crystal	symmetry	case	method	remark	result
Rb2AgRhCl6	P-3m1	-	HSE06 hybrid DFT	-	calculated smallest direct gap 3.215 eV
HfTa3V8	P3m1	neutral vanadium-on-Ta antisite defect (next to 1 Hf, 3 Ta and 12 V), 36-atom supercell	r2SCAN+SOC	-	density of states within about 0.4 eV of the Fermi level 1.197 states/eV per atom
Ti2WAl	P4/mmm	Ni substituting for Al, 1 in 8	r2SCAN meta-GGA	-	lattice constant a 3.233 Å; lattice constant c 6.105 Å; mean distance from the doped site to its 14 nearest neighbours 2.934 Å; change in volume per atom -0.930 %
AgPb2ClBr4	C2/m	Sn incorporated on the Pb sublattice, substituted fraction x = 1/6	LAK	doubtful: it includes the strain energy of another functional's geometry	substitution energy 0.97 eV
VNi	Pnma	Nb incorporated on the vanadium sublattice (10-fold site), substituted fraction x = 1/16	PET-MAD-S 1.6 (machine-learned potential)	-	substitution energy 0.12 eV
Ta4NbMo	Amm2	-	r2SCAN meta-GGA	-	mean distance from Ta to its 8 nearest neighbours 2.849 Å
(10-10) ThPtIn surface	P-62m	13.0 Å slab	DFT (PBEsol)	-	calculated band gap 0.00 eV
SrPb2O2Cl2	C2/m	2D sheet, 3-layer	r2SCAN meta-GGA	-	electron affinity 3.18 eV
SnTeS4	P2/m	sheet, 2 layers	HSE06+D3	-	cleavage energy 0.22 J/m²
EuCuSb	P63/mmc	neutral Sb-on-Cu antisite, 24-atom cell, from the pure elements	r2SCAN meta-GGA	-	formation energy 1.09 eV
(11-20) Sc2Te3 surface	R-3	10.6 Å slab	HSE06 hybrid DFT	-	ionization energy 5.96 eV
Pd2GeO6	C2/m	sheet, 1 layer	HSE06+D3(BJ)	-	ionization energy 9.42 eV
(101) CoPd4Al5 surface	P4/mmm	8.7 Å slab	DFT (PBEsol)	-	mean distance to the nearest neighbour 2.500 Å; distance between the film's outermost nuclei 7.870 Å; shortest distance between two atoms 2.336 Å
SnGeN2	Ima2	Al incorporated on the Sn sublattice, substituted fraction x = 1/8	MS0	-	net spin moment of the cell 0.984 μB; largest spin moment on one atom 0.176 μB
Ti2AlN	R3m	-	optPBE-vdW	-	density of states within about 0.4 eV of the Fermi level 0.467 states/eV per atom
Pb6SSe3Te2	C2/m	-	B3LYP	-	calculated widest gap near the Fermi level 1.531 eV; calculated gap between filled and empty levels 1.531 eV
(110) Sr2Sn3O8 surface	C2/m	5.6 Å slab	HISS	-	calculated band gap 4.37 eV
Ca3Au2Zn9	C2/m	neutral Zn vacancy defect (9-fold site), 28-atom supercell	DFT (PBEsol)	-	density of states within about 0.4 eV of the Fermi level 0.421 states/eV per atom
CaPtSb	Pnma	As incorporated on the Sb sublattice, doped with 25% arsenic	r2SCAN meta-GGA	-	lattice constant a 7.324 Å; lattice constant b 4.534 Å; lattice constant c 7.834 Å; mean distance from the doped site to its 4 nearest neighbours 2.654 Å; change in volume per atom -2.961 %
InAl2BP4	R3m	Si incorporated on the Al sublattice (site 1 of 2), substituted fraction x = 1/8	PET-OMat-S (machine-learned potential)	-	substitution energy 1.03 eV
Mg2NiO4	Imma	Pt incorporated on the Ni sublattice, substituted fraction x = 1/4	HSE06 hybrid DFT	-	calculated widest gap near the Fermi level 1.455 eV; calculated gap between filled and empty levels 1.455 eV
YGa4Al	Pmma	neutral Ga vacancy (next to 4 Al, 6 Ga and 2 Y), 48-atom cell	r2SCAN meta-GGA	-	density of states within about 0.4 eV of the Fermi level 0.345 states/eV per atom
MnB2TiO6	R-3	-	PBEsol+U	-	largest spin moment on one atom 4.625 μB
(010) BaAg2HfSe4 surface	I222	11.4 Å slab	sX-LDA	-	calculated band gap 2.04 eV